Relaxed structures from a DFT study of these cases:
- H2 adsorbed on amorphous Al2O3 with 7.2 OH per nm², carrying the product of O-H* + MoCp2H2 → O-MoH2(C5H5)* + CpH
- the reaction MoH2(C5H5)* + H2 → MoH3(C5H5)* + H* (with that H on an atom that held the fragment) on amorphous Al2O3 with 7.2 OH per nm², carrying the product of O-H* + MoCp2H2 → O-MoH2(C5H5)* + CpH
- the reaction MoH2(C5H5)* + H2 → MoH3* + CpH on amorphous Al2O3 with 7.2 OH per nm², carrying the product of O-H* + MoCp2H2 → O-MoH2(C5H5)* + CpH

They can include metastable forms and reference structures, such as a clean host or a free molecule. Learned potentials proposed many of the starting structures, and made any amorphous part.

A slab (Al36C5H20MoO61), relaxed in r2SCAN+rVV10 with the first 52 atoms held:
123
Lattice="10.3634 0 0 -0.0736 10.699 0 0 0 30" pbc="T T F"
H 0.559 4.656 6
H 9.607 0.713 6.198
H 5.632 10.403 6.731
O 0.467 5.129 6.828
O 9.748 10.666 6.761
H 9.216 6.821 7.071
O 5.081 10.394 7.52
H 5.85 3.325 7.611
H 1.074 0.032 7.696
O 8.667 6.339 7.703
O 9.895 2.857 7.856
O 7.309 9.059 7.923
O 7.394 1.112 8.008
O 5.21 2.731 8.013
O 2.407 3.369 8.13
Al 9.449 4.684 8.081
Al 1.776 5.05 8.104
O 2.843 6.349 8.106
Al 8.641 10.293 8.097
O 1.708 0.529 8.281
Al 1.059 2.227 8.485
Al 5.694 1.061 8.626
O 7.882 4.029 8.639
O 9.609 8.793 8.656
Al 8.473 2.212 8.85
Al 5.698 9.097 8.78
Al 8.071 7.672 8.858
O 3.776 9.044 9.201
Al 3.864 3.176 9.336
O 0.419 4.942 9.326
O 9.387 0.712 9.424
Al 3.141 7.388 9.432
O 4.031 1.361 9.509
O 6.329 7.542 9.528
Al 2.936 10.63 9.5
O 5.972 10.427 9.972
Al 6.879 4.149 10.114
O 0.801 2.328 10.245
O 5.134 4.168 10.174
Al 10.305 8.272 10.16
O 1.593 7.613 10.329
O 9.011 7.104 10.36
O 7.605 2.534 10.503
O 2.728 4.054 10.619
Al 0.226 0.58 10.739
O 4.096 6.629 10.674
Al 0.954 4.024 10.782
O 1.936 10.629 10.955
O 7.274 5.504 11.122
Al 5.875 6.843 11.183
O 9.971 9.604 11.252
Al 4.009 4.947 11.604
Al 5.887 10.116 11.639
Al 8.893 5.935 11.699
O 10.052 4.543 11.95
Al 8.011 1.816 12.09
Al 1.987 7.262 12.078
O 9.739 1.326 12.217
O 6.371 8.449 12.194
O 4.39 10.531 12.494
O 6.882 0.55 12.584
O 2.478 5.648 12.573
O 5.234 5.971 12.621
O 0.265 7.416 12.652
Al 2.554 10.4 12.695
O 4.51 3.568 12.769
Al 10.099 9.12 12.894
O 2.731 8.532 13.053
O 7.62 3.119 13.18
O 2.303 1.432 13.325
O 8.608 5.927 13.505
O 0.877 10.225 13.535
Al 0.394 1.202 13.722
Al 3.484 2.596 13.833
Al 6.004 3.339 13.786
Al 9.669 4.359 13.805
Al 7.065 8.513 13.877
O 8.813 8.614 13.945
Al 5.353 0.243 14.028
O 0.298 2.915 14.346
Al 2.264 5.364 14.321
Al 5.124 6.15 14.325
Al 9.955 7.034 14.449
O 5.06 1.911 14.501
O 0.541 5.505 14.529
H 1.237 3.254 14.664
O 2.625 3.748 14.805
O 6.485 7.152 14.805
O 6.607 9.994 14.801
O 9.397 0.928 14.945
O 6.038 4.722 14.918
O 3.489 6.592 14.874
Al 2.822 8.336 14.915
O 3.825 10.004 14.881
Al 7.636 5.635 15.089
O 0.984 8.03 15.161
O 8.641 4.139 15.33
Al 8.042 10.651 15.676
H 3.681 10.296 15.795
Al 9.153 2.522 15.865
O 8.851 6.744 15.931
H 0.793 8.28 16.09
H 8.567 7.591 16.337
O 7.602 1.566 16.373
O 2.991 8.526 16.741
O 8.496 9.42 16.802
H 1.518 10.564 17.025
H 7.018 1.772 17.103
H 9.366 9.503 17.218
O 10.093 2.598 17.306
H 0.182 3.422 17.49
H 0.611 8.538 17.729
Mo 2.073 9.348 18.056
H 0.481 1.174 18.768
C 1.025 0.385 19.271
H 3.112 1.174 19.259
C 2.436 0.363 19.478
H 9.75 9.57 19.657
C 0.421 9.869 19.728
C 2.697 9.806 20.096
C 1.479 9.05 20.216
H 3.674 9.5 20.441
H 1.374 8.066 20.645

A slab (Al36H16MoO61), relaxed in r2SCAN+rVV10 with the first 52 atoms held:
114
Lattice="10.3634 0 0 -0.0736 10.699 0 0 0 30" pbc="T T F"
H 0.559 4.656 6
H 9.607 0.713 6.198
H 5.632 10.403 6.731
O 0.467 5.129 6.828
O 9.748 10.666 6.761
H 9.216 6.821 7.071
O 5.081 10.394 7.52
H 5.85 3.325 7.611
H 1.074 0.032 7.696
O 8.667 6.339 7.703
O 9.895 2.857 7.856
O 7.309 9.059 7.923
O 7.394 1.112 8.008
O 5.21 2.731 8.013
O 2.407 3.369 8.13
Al 9.449 4.684 8.081
Al 1.776 5.05 8.104
O 2.843 6.349 8.106
Al 8.641 10.293 8.097
O 1.708 0.529 8.281
Al 1.059 2.227 8.485
Al 5.694 1.061 8.626
O 7.882 4.029 8.639
O 9.609 8.793 8.656
Al 8.473 2.212 8.85
Al 5.698 9.097 8.78
Al 8.071 7.672 8.858
O 3.776 9.044 9.201
Al 3.864 3.176 9.336
O 0.419 4.942 9.326
O 9.387 0.712 9.424
Al 3.141 7.388 9.432
O 4.031 1.361 9.509
O 6.329 7.542 9.528
Al 2.936 10.63 9.5
O 5.972 10.427 9.972
Al 6.879 4.149 10.114
O 0.801 2.328 10.245
O 5.134 4.168 10.174
Al 10.305 8.272 10.16
O 1.593 7.613 10.329
O 9.011 7.104 10.36
O 7.605 2.534 10.503
O 2.728 4.054 10.619
Al 0.226 0.58 10.739
O 4.096 6.629 10.674
Al 0.954 4.024 10.782
O 1.936 10.629 10.955
O 7.274 5.504 11.122
Al 5.875 6.843 11.183
O 9.971 9.604 11.252
Al 4.009 4.947 11.604
Al 5.892 10.113 11.637
Al 8.895 5.938 11.706
O 10.061 4.549 11.96
Al 8.009 1.819 12.093
Al 1.979 7.255 12.073
O 9.739 1.332 12.21
O 6.375 8.447 12.194
O 4.392 10.525 12.489
O 6.881 0.549 12.584
O 2.482 5.649 12.58
O 5.228 5.977 12.625
O 0.257 7.406 12.644
Al 2.555 10.405 12.692
O 4.507 3.57 12.77
Al 10.101 9.113 12.891
O 2.725 8.53 13.04
O 7.609 3.121 13.179
O 2.303 1.433 13.324
O 8.611 5.921 13.516
O 0.874 10.227 13.531
Al 0.386 1.207 13.718
Al 3.482 2.597 13.835
Al 5.998 3.338 13.789
Al 9.685 4.37 13.821
Al 7.065 8.51 13.878
O 8.815 8.609 13.945
Al 5.357 0.243 14.02
O 0.31 2.92 14.346
Al 2.27 5.367 14.326
Al 5.122 6.156 14.329
O 5.055 1.906 14.495
O 0.553 5.534 14.547
Al 9.941 7.044 14.469
H 1.245 3.251 14.669
O 2.636 3.756 14.81
O 6.483 7.152 14.807
O 6.6 9.99 14.797
O 9.369 0.933 14.912
O 6.032 4.723 14.921
O 3.48 6.62 14.886
Al 2.806 8.35 14.889
O 3.796 9.998 14.873
Al 7.635 5.625 15.1
O 0.96 8.085 15.162
O 8.652 4.13 15.341
H 3.567 10.415 15.724
Al 8.033 10.654 15.676
H 0.677 8.74 15.83
Al 9.157 2.507 15.88
O 8.839 6.739 15.94
O 7.601 1.558 16.393
H 8.562 7.587 16.353
H 1.586 10.513 16.443
O 2.95 8.525 16.795
O 8.504 9.395 16.761
H 7.061 1.732 17.164
O 10.125 2.451 17.294
H 9.261 9.535 17.348
H 0.368 3.154 17.518
Mo 2.109 9.664 17.797
H 3.127 0.319 18.259
H 0.483 9.294 18.268

A slab (Al36H16MoO61, net moment 2 μB), relaxed in r2SCAN+rVV10 with the first 52 atoms held:
114
Lattice="10.3634 0 0 -0.0736 10.699 0 0 0 30" pbc="T T F"
H 0.559 4.656 6
H 9.607 0.713 6.198
H 5.632 10.403 6.731
O 0.467 5.129 6.828
O 9.748 10.666 6.761
H 9.216 6.821 7.071
O 5.081 10.394 7.52
H 5.85 3.325 7.611
H 1.074 0.032 7.696
O 8.667 6.339 7.703
O 9.895 2.857 7.856
O 7.309 9.059 7.923
O 7.394 1.112 8.008
O 5.21 2.731 8.013
O 2.407 3.369 8.13
Al 9.449 4.684 8.081
Al 1.776 5.05 8.104
O 2.843 6.349 8.106
Al 8.641 10.293 8.097
O 1.708 0.529 8.281
Al 1.059 2.227 8.485
Al 5.694 1.061 8.626
O 7.882 4.029 8.639
O 9.609 8.793 8.656
Al 8.473 2.212 8.85
Al 5.698 9.097 8.78
Al 8.071 7.672 8.858
O 3.776 9.044 9.201
Al 3.864 3.176 9.336
O 0.419 4.942 9.326
O 9.387 0.712 9.424
Al 3.141 7.388 9.432
O 4.031 1.361 9.509
O 6.329 7.542 9.528
Al 2.936 10.63 9.5
O 5.972 10.427 9.972
Al 6.879 4.149 10.114
O 0.801 2.328 10.245
O 5.134 4.168 10.174
Al 10.305 8.272 10.16
O 1.593 7.613 10.329
O 9.011 7.104 10.36
O 7.605 2.534 10.503
O 2.728 4.054 10.619
Al 0.226 0.58 10.739
O 4.096 6.629 10.674
Al 0.954 4.024 10.782
O 1.936 10.629 10.955
O 7.274 5.504 11.122
Al 5.875 6.843 11.183
O 9.971 9.604 11.252
Al 4.009 4.947 11.604
Al 5.881 10.111 11.637
Al 8.895 5.936 11.704
O 10.06 4.547 11.959
Al 8.005 1.817 12.092
Al 1.985 7.262 12.08
O 9.736 1.33 12.211
O 6.373 8.449 12.197
O 4.384 10.528 12.496
O 6.87 0.55 12.582
O 2.48 5.649 12.574
O 5.232 5.973 12.622
O 0.262 7.41 12.646
Al 2.548 10.403 12.687
O 4.504 3.57 12.772
Al 10.102 9.114 12.892
O 2.724 8.537 13.059
O 7.606 3.118 13.176
O 2.304 1.427 13.327
O 8.615 5.925 13.513
O 0.87 10.231 13.536
Al 0.384 1.211 13.718
Al 3.487 2.588 13.836
Al 5.999 3.34 13.789
Al 9.689 4.372 13.82
Al 7.069 8.514 13.881
O 8.819 8.608 13.947
Al 5.376 0.246 14.014
O 0.313 2.923 14.347
Al 2.274 5.358 14.319
Al 5.126 6.153 14.326
O 5.062 1.906 14.496
O 0.558 5.535 14.544
Al 9.946 7.044 14.466
H 1.256 3.252 14.664
O 2.631 3.745 14.807
O 6.486 7.153 14.805
O 6.625 10 14.798
O 9.377 0.94 14.921
O 6.036 4.724 14.92
O 3.485 6.596 14.875
Al 2.83 8.333 14.92
O 3.885 9.958 14.903
Al 7.637 5.628 15.096
O 0.959 8.089 15.165
O 8.651 4.134 15.33
Al 8.045 10.662 15.687
H 0.647 8.724 15.832
H 3.869 10.203 15.839
Al 9.158 2.519 15.885
O 8.844 6.739 15.938
O 7.606 1.564 16.402
H 8.568 7.583 16.356
O 3.006 8.481 16.766
O 8.506 9.399 16.773
H 0.973 10.415 17.016
H 7.094 1.738 17.192
O 10.078 2.496 17.325
H 9.23 9.542 17.394
H 0.39 3.144 17.52
H 2.711 0.416 17.895
Mo 2.065 9.499 17.909
H 0.5 8.948 18.379

A slab (Al36C5H20MoO61), relaxed in r2SCAN+rVV10 with the first 52 atoms held:
123
Lattice="10.3634 0 0 -0.0736 10.699 0 0 0 30" pbc="T T F"
H 0.559 4.656 6
H 9.607 0.713 6.198
H 5.632 10.403 6.731
O 0.467 5.129 6.828
O 9.748 10.666 6.761
H 9.216 6.821 7.071
O 5.081 10.394 7.52
H 5.85 3.325 7.611
H 1.074 0.032 7.696
O 8.667 6.339 7.703
O 9.895 2.857 7.856
O 7.309 9.059 7.923
O 7.394 1.112 8.008
O 5.21 2.731 8.013
O 2.407 3.369 8.13
Al 9.449 4.684 8.081
Al 1.776 5.05 8.104
O 2.843 6.349 8.106
Al 8.641 10.293 8.097
O 1.708 0.529 8.281
Al 1.059 2.227 8.485
Al 5.694 1.061 8.626
O 7.882 4.029 8.639
O 9.609 8.793 8.656
Al 8.473 2.212 8.85
Al 5.698 9.097 8.78
Al 8.071 7.672 8.858
O 3.776 9.044 9.201
Al 3.864 3.176 9.336
O 0.419 4.942 9.326
O 9.387 0.712 9.424
Al 3.141 7.388 9.432
O 4.031 1.361 9.509
O 6.329 7.542 9.528
Al 2.936 10.63 9.5
O 5.972 10.427 9.972
Al 6.879 4.149 10.114
O 0.801 2.328 10.245
O 5.134 4.168 10.174
Al 10.305 8.272 10.16
O 1.593 7.613 10.329
O 9.011 7.104 10.36
O 7.605 2.534 10.503
O 2.728 4.054 10.619
Al 0.226 0.58 10.739
O 4.096 6.629 10.674
Al 0.954 4.024 10.782
O 1.936 10.629 10.955
O 7.274 5.504 11.122
Al 5.875 6.843 11.183
O 9.971 9.604 11.252
Al 4.009 4.947 11.604
Al 5.887 10.116 11.639
Al 8.892 5.935 11.699
O 10.052 4.544 11.951
Al 8.011 1.816 12.09
Al 1.988 7.262 12.078
O 9.739 1.326 12.217
O 6.372 8.449 12.194
O 4.39 10.531 12.493
O 6.882 0.55 12.585
O 2.478 5.648 12.573
O 5.234 5.971 12.621
O 0.266 7.417 12.653
Al 2.554 10.4 12.695
O 4.51 3.568 12.769
Al 10.099 9.121 12.894
O 2.731 8.532 13.054
O 7.619 3.119 13.18
O 2.302 1.433 13.324
O 8.609 5.927 13.505
O 0.878 10.225 13.535
Al 0.394 1.202 13.722
Al 3.484 2.596 13.833
Al 6.004 3.339 13.786
Al 9.669 4.361 13.805
Al 7.065 8.513 13.877
O 8.814 8.615 13.946
Al 5.355 0.244 14.027
O 0.298 2.915 14.346
Al 2.264 5.364 14.321
Al 5.124 6.15 14.325
Al 9.956 7.035 14.45
O 5.06 1.911 14.501
O 0.542 5.506 14.53
H 1.237 3.254 14.664
O 2.625 3.748 14.805
O 6.485 7.152 14.804
O 6.607 9.994 14.802
O 9.397 0.928 14.943
O 6.038 4.722 14.918
O 3.49 6.592 14.874
Al 2.823 8.337 14.915
O 3.823 10.006 14.88
Al 7.637 5.635 15.088
O 0.985 8.03 15.164
O 8.642 4.14 15.329
Al 8.043 10.651 15.676
H 3.677 10.301 15.792
Al 9.153 2.522 15.863
O 8.851 6.744 15.931
H 0.795 8.277 16.094
H 8.568 7.591 16.338
O 7.603 1.566 16.374
O 2.996 8.526 16.74
O 8.498 9.42 16.802
H 1.509 10.553 17.013
H 7.023 1.77 17.107
H 9.364 9.505 17.224
O 10.093 2.599 17.305
H 0.184 3.422 17.489
H 0.624 8.53 17.759
Mo 2.084 9.356 18.055
H 0.47 1.171 18.754
H 3.107 1.214 19.198
C 1.031 0.396 19.259
C 2.447 0.396 19.442
H 9.783 9.567 19.699
C 0.451 9.882 19.747
C 2.735 9.854 20.076
C 1.528 9.086 20.23
H 3.721 9.568 20.41
H 1.444 8.108 20.677

A slab (Al36H16MoO61), relaxed in r2SCAN+rVV10 with the first 52 atoms held:
114
Lattice="10.3634 0 0 -0.0736 10.699 0 0 0 30" pbc="T T F"
H 0.559 4.656 6
H 9.607 0.713 6.198
H 5.632 10.403 6.731
O 0.467 5.129 6.828
O 9.748 10.666 6.761
H 9.216 6.821 7.071
O 5.081 10.394 7.52
H 5.85 3.325 7.611
H 1.074 0.032 7.696
O 8.667 6.339 7.703
O 9.895 2.857 7.856
O 7.309 9.059 7.923
O 7.394 1.112 8.008
O 5.21 2.731 8.013
O 2.407 3.369 8.13
Al 9.449 4.684 8.081
Al 1.776 5.05 8.104
O 2.843 6.349 8.106
Al 8.641 10.293 8.097
O 1.708 0.529 8.281
Al 1.059 2.227 8.485
Al 5.694 1.061 8.626
O 7.882 4.029 8.639
O 9.609 8.793 8.656
Al 8.473 2.212 8.85
Al 5.698 9.097 8.78
Al 8.071 7.672 8.858
O 3.776 9.044 9.201
Al 3.864 3.176 9.336
O 0.419 4.942 9.326
O 9.387 0.712 9.424
Al 3.141 7.388 9.432
O 4.031 1.361 9.509
O 6.329 7.542 9.528
Al 2.936 10.63 9.5
O 5.972 10.427 9.972
Al 6.879 4.149 10.114
O 0.801 2.328 10.245
O 5.134 4.168 10.174
Al 10.305 8.272 10.16
O 1.593 7.613 10.329
O 9.011 7.104 10.36
O 7.605 2.534 10.503
O 2.728 4.054 10.619
Al 0.226 0.58 10.739
O 4.096 6.629 10.674
Al 0.954 4.024 10.782
O 1.936 10.629 10.955
O 7.274 5.504 11.122
Al 5.875 6.843 11.183
O 9.971 9.604 11.252
Al 4.009 4.947 11.604
Al 5.894 10.115 11.638
Al 8.896 5.938 11.705
O 10.058 4.547 11.958
Al 8.011 1.819 12.093
Al 1.977 7.254 12.072
O 9.741 1.332 12.21
O 6.375 8.446 12.193
O 4.394 10.523 12.49
O 6.884 0.549 12.585
O 2.482 5.65 12.581
O 5.228 5.977 12.626
O 0.251 7.402 12.639
Al 2.557 10.404 12.693
O 4.508 3.569 12.77
Al 10.101 9.111 12.891
O 2.722 8.529 13.04
O 7.613 3.123 13.18
O 2.304 1.434 13.325
O 8.607 5.919 13.516
O 0.874 10.227 13.528
Al 0.388 1.205 13.718
Al 3.482 2.599 13.837
Al 5.999 3.338 13.788
Al 9.677 4.364 13.817
Al 7.063 8.507 13.876
O 8.813 8.607 13.945
Al 5.353 0.241 14.024
O 0.308 2.919 14.344
Al 2.267 5.368 14.327
Al 5.118 6.156 14.33
O 5.056 1.906 14.495
O 0.548 5.528 14.542
Al 9.935 7.037 14.462
H 1.241 3.251 14.669
O 2.637 3.759 14.811
O 6.481 7.151 14.809
O 6.599 9.986 14.798
O 9.369 0.932 14.91
O 6.03 4.722 14.921
O 3.478 6.624 14.888
Al 2.796 8.353 14.891
O 3.783 10.006 14.875
Al 7.632 5.623 15.101
O 0.952 8.074 15.146
O 8.65 4.128 15.343
H 3.519 10.474 15.693
Al 8.034 10.653 15.672
H 0.676 8.702 15.841
Al 9.158 2.505 15.878
O 8.839 6.736 15.94
O 7.603 1.556 16.389
H 8.569 7.583 16.358
H 1.418 10.425 16.365
O 2.875 8.508 16.806
O 8.526 9.405 16.766
H 7.035 1.738 17.138
O 10.142 2.452 17.283
H 9.253 9.589 17.375
H 0.353 3.18 17.515
H 3.257 0.523 17.694
Mo 2.195 9.813 17.722
H 0.696 9.546 18.545

A slab (Al36H16MoO61, net moment 2 μB), relaxed in r2SCAN+rVV10 with the first 52 atoms held:
114
Lattice="10.3634 0 0 -0.0736 10.699 0 0 0 30" pbc="T T F"
H 0.559 4.656 6
H 9.607 0.713 6.198
H 5.632 10.403 6.731
O 0.467 5.129 6.828
O 9.748 10.666 6.761
H 9.216 6.821 7.071
O 5.081 10.394 7.52
H 5.85 3.325 7.611
H 1.074 0.032 7.696
O 8.667 6.339 7.703
O 9.895 2.857 7.856
O 7.309 9.059 7.923
O 7.394 1.112 8.008
O 5.21 2.731 8.013
O 2.407 3.369 8.13
Al 9.449 4.684 8.081
Al 1.776 5.05 8.104
O 2.843 6.349 8.106
Al 8.641 10.293 8.097
O 1.708 0.529 8.281
Al 1.059 2.227 8.485
Al 5.694 1.061 8.626
O 7.882 4.029 8.639
O 9.609 8.793 8.656
Al 8.473 2.212 8.85
Al 5.698 9.097 8.78
Al 8.071 7.672 8.858
O 3.776 9.044 9.201
Al 3.864 3.176 9.336
O 0.419 4.942 9.326
O 9.387 0.712 9.424
Al 3.141 7.388 9.432
O 4.031 1.361 9.509
O 6.329 7.542 9.528
Al 2.936 10.63 9.5
O 5.972 10.427 9.972
Al 6.879 4.149 10.114
O 0.801 2.328 10.245
O 5.134 4.168 10.174
Al 10.305 8.272 10.16
O 1.593 7.613 10.329
O 9.011 7.104 10.36
O 7.605 2.534 10.503
O 2.728 4.054 10.619
Al 0.226 0.58 10.739
O 4.096 6.629 10.674
Al 0.954 4.024 10.782
O 1.936 10.629 10.955
O 7.274 5.504 11.122
Al 5.875 6.843 11.183
O 9.971 9.604 11.252
Al 4.009 4.947 11.604
Al 5.885 10.111 11.636
Al 8.895 5.936 11.704
O 10.06 4.548 11.959
Al 8.005 1.818 12.093
Al 1.983 7.261 12.079
O 9.736 1.331 12.21
O 6.373 8.447 12.194
O 4.386 10.524 12.489
O 6.873 0.549 12.583
O 2.478 5.648 12.574
O 5.232 5.973 12.622
O 0.259 7.412 12.647
Al 2.551 10.402 12.695
O 4.503 3.571 12.771
Al 10.1 9.116 12.893
O 2.724 8.532 13.06
O 7.604 3.119 13.176
O 2.3 1.433 13.32
O 8.613 5.926 13.513
O 0.869 10.232 13.537
Al 0.382 1.212 13.716
Al 3.482 2.592 13.834
Al 5.996 3.34 13.788
Al 9.687 4.373 13.82
Al 7.064 8.511 13.878
O 8.814 8.612 13.947
Al 5.364 0.248 14.011
O 0.309 2.922 14.349
Al 2.271 5.36 14.319
Al 5.123 6.152 14.326
O 5.056 1.908 14.494
O 0.555 5.535 14.544
Al 9.943 7.045 14.465
H 1.251 3.252 14.668
O 2.628 3.747 14.807
O 6.483 7.152 14.804
O 6.606 9.993 14.796
O 9.369 0.939 14.915
O 6.033 4.723 14.921
O 3.482 6.598 14.873
Al 2.823 8.336 14.921
O 3.824 10.002 14.883
Al 7.634 5.628 15.095
O 0.955 8.089 15.167
O 8.649 4.136 15.332
Al 8.032 10.662 15.675
H 0.644 8.713 15.844
H 3.718 10.352 15.781
Al 9.151 2.517 15.88
O 8.84 6.74 15.938
O 7.594 1.565 16.388
H 8.564 7.585 16.354
O 3.008 8.465 16.768
O 8.504 9.406 16.767
H 1.101 10.514 16.876
H 7.059 1.744 17.161
O 10.076 2.49 17.319
H 9.221 9.571 17.391
H 0.364 3.16 17.519
H 2.886 0.489 17.632
Mo 2.147 9.617 17.838
H 0.543 9.197 18.316

A slab (Al36H16MoO61, net moment 2 μB), relaxed in r2SCAN+rVV10 with the first 52 atoms held:
114
Lattice="10.3634 0 0 -0.0736 10.699 0 0 0 30" pbc="T T F"
H 0.559 4.656 6
H 9.607 0.713 6.198
H 5.632 10.403 6.731
O 0.467 5.129 6.828
O 9.748 10.666 6.761
H 9.216 6.821 7.071
O 5.081 10.394 7.52
H 5.85 3.325 7.611
H 1.074 0.032 7.696
O 8.667 6.339 7.703
O 9.895 2.857 7.856
O 7.309 9.059 7.923
O 7.394 1.112 8.008
O 5.21 2.731 8.013
O 2.407 3.369 8.13
Al 9.449 4.684 8.081
Al 1.776 5.05 8.104
O 2.843 6.349 8.106
Al 8.641 10.293 8.097
O 1.708 0.529 8.281
Al 1.059 2.227 8.485
Al 5.694 1.061 8.626
O 7.882 4.029 8.639
O 9.609 8.793 8.656
Al 8.473 2.212 8.85
Al 5.698 9.097 8.78
Al 8.071 7.672 8.858
O 3.776 9.044 9.201
Al 3.864 3.176 9.336
O 0.419 4.942 9.326
O 9.387 0.712 9.424
Al 3.141 7.388 9.432
O 4.031 1.361 9.509
O 6.329 7.542 9.528
Al 2.936 10.63 9.5
O 5.972 10.427 9.972
Al 6.879 4.149 10.114
O 0.801 2.328 10.245
O 5.134 4.168 10.174
Al 10.305 8.272 10.16
O 1.593 7.613 10.329
O 9.011 7.104 10.36
O 7.605 2.534 10.503
O 2.728 4.054 10.619
Al 0.226 0.58 10.739
O 4.096 6.629 10.674
Al 0.954 4.024 10.782
O 1.936 10.629 10.955
O 7.274 5.504 11.122
Al 5.875 6.843 11.183
O 9.971 9.604 11.252
Al 4.009 4.947 11.604
Al 5.891 10.119 11.641
Al 8.889 5.931 11.702
O 10.056 4.55 11.947
Al 8.024 1.815 12.085
Al 1.995 7.259 12.083
O 9.748 1.32 12.209
O 6.382 8.453 12.189
O 4.394 10.527 12.511
O 6.886 0.557 12.576
O 2.488 5.652 12.593
O 5.229 5.981 12.627
O 0.282 7.435 12.671
Al 2.555 10.411 12.673
O 4.535 3.56 12.752
Al 10.101 9.133 12.897
O 2.742 8.545 13.047
O 7.657 3.122 13.175
O 2.321 1.428 13.311
O 8.619 5.93 13.51
O 0.891 10.228 13.534
Al 0.401 1.208 13.712
Al 3.509 2.588 13.815
Al 6.032 3.329 13.769
Al 9.673 4.359 13.807
Al 7.076 8.509 13.871
Al 5.368 0.241 14.036
O 8.826 8.628 13.963
O 0.315 2.917 14.321
Al 2.264 5.347 14.35
Al 5.16 6.13 14.341
O 5.083 1.911 14.49
O 0.545 5.516 14.525
Al 9.965 7.042 14.454
H 1.259 3.246 14.642
O 2.637 3.726 14.78
O 6.513 7.146 14.795
O 6.627 9.994 14.789
O 9.401 0.925 14.919
O 6.079 4.703 14.892
O 3.507 6.587 14.87
Al 2.841 8.371 14.883
O 3.88 9.983 14.937
Al 7.658 5.628 15.113
O 1.003 8.064 15.183
O 8.67 4.133 15.346
Al 8.057 10.653 15.667
Al 9.188 2.513 15.875
O 8.876 6.748 15.938
H 3.914 10.102 15.898
H 0.857 8.242 16.12
O 7.631 1.558 16.386
H 8.586 7.587 16.354
O 3.091 8.367 16.698
O 8.499 9.404 16.785
H 2.253 5.553 17.043
H 7.053 1.767 17.12
H 5.081 6.127 17.054
O 10.184 2.457 17.263
Mo 3.488 6.708 17.367
H 0.343 3.207 17.546
H 8.904 9.637 17.621
H 3.435 6.772 19.077
